Simulation summary

adsorbed Al monomer on compressively strained Mo(110) (1.5%, biaxial) by transition-state theory on r²SCAN+rVV10 (remark: not checked against measurements) -> adatom hop rate per path along the easy diffusion direction at 25 °C 19000 s⁻¹, adatom hop rate per path along the easy diffusion direction at 100 °C 920000 s⁻¹, adatom hop rate per path along the easy diffusion direction at 250 °C 7.6e+07 s⁻¹, adatom hop rate per path along the easy diffusion direction at 400 °C 8.7e+08 s⁻¹
isolated Ag adatom on NH-terminated TiN(111) (1 ML NH on the sites of the next N layer) by transition-state theory on rev-vdW-DF2 with r²SCAN+rVV10's prefactor (remark: the same calculation in r2SCAN+rVV10 missed its lab check on barriers; an idealized termination; only a scale, as the barrier is under 3 kT) -> adatom hop rate per path along the easy diffusion direction at 25 °C 2.7e+11 s⁻¹, adatom hop rate per path along the easy diffusion direction at 100 °C 3.2e+11 s⁻¹, adatom hop rate per path along the easy diffusion direction at 250 °C 3.9e+11 s⁻¹, adatom hop rate per path along the easy diffusion direction at 400 °C 4.3e+11 s⁻¹
Mn₁ on 3% biaxially strained (tensile) graphene by transition-state theory on rev-vdW-DF2 with r²SCAN+rVV10's prefactor (remark: the same calculation in r2SCAN+rVV10 missed its lab check on barriers; a closer site of lower spin may have been missed; only a scale, as the barrier is under 3 kT) -> adatom hop rate per path along the easy diffusion direction at 100 °C 2.3e+11 s⁻¹, adatom hop rate per path along the easy diffusion direction at 250 °C 4.8e+11 s⁻¹, adatom hop rate per path along the easy diffusion direction at 400 °C 7.1e+11 s⁻¹
a single Au adatom on monolayer WS2 by transition-state theory on rev-vdW-DF2 (remark: the same calculation in r2SCAN+rVV10 missed its lab check on barriers; the prefactor is assumed, and may be tenfold off; only a scale, as the barrier is under 3 kT) -> adatom hop rate per path along the easy diffusion direction at 25 °C 6e+11 s⁻¹, adatom hop rate per path along the easy diffusion direction at 100 °C 1.2e+12 s⁻¹, adatom hop rate per path along the easy diffusion direction at 250 °C 2.9e+12 s⁻¹, adatom hop rate per path along the easy diffusion direction at 400 °C 5e+12 s⁻¹
a single Ru adatom on W(110) with Cr in a quarter of its top layer by transition-state theory on r²SCAN+rVV10 with PBEsol's prefactor (remark: not checked against measurements; the slab's magnetism may be an artefact; the added element's arrangement is assumed) -> adatom hop rate per path along the easy diffusion direction at 25 °C 0.0057 s⁻¹, adatom hop rate per path along the easy diffusion direction at 100 °C 4.7 s⁻¹, adatom hop rate per path along the easy diffusion direction at 250 °C 9900 s⁻¹, adatom hop rate per path along the easy diffusion direction at 400 °C 690000 s⁻¹
isolated Sn adatom on Pt(100) by transition-state theory on RPBE with r²SCAN+rVV10's prefactor (remark: the same calculation in r2SCAN+rVV10 missed its lab check on barriers) -> adatom hop rate per path along the easy diffusion direction at 25 °C 1.7 s⁻¹, adatom hop rate per path along the easy diffusion direction at 100 °C 490 s⁻¹, adatom hop rate per path along the easy diffusion direction at 250 °C 300000 s⁻¹, adatom hop rate per path along the easy diffusion direction at 400 °C 1.1e+07 s⁻¹
a single Ti adatom on Ta(110) under 1.5% of biaxial compression by transition-state theory on RPBE with r²SCAN+rVV10's prefactor (remark: not checked against measurements; functionals disagree on its spin) -> adatom hop rate per path along the easy diffusion direction at 25 °C 7e+08 s⁻¹, adatom hop rate per path along the easy diffusion direction at 100 °C 3.5e+09 s⁻¹, adatom hop rate per path along the easy diffusion direction at 250 °C 2.1e+10 s⁻¹, adatom hop rate per path along the easy diffusion direction at 400 °C 5.8e+10 s⁻¹
isolated Ga adatom on Co(0001) by transition-state theory on r²SCAN+rVV10 with RPBE's prefactor (remark: this method missed its lab check on barriers; only a scale, as the barrier is under 3 kT) -> adatom hop rate per path along the easy diffusion direction at 400 °C 8.7e+10 s⁻¹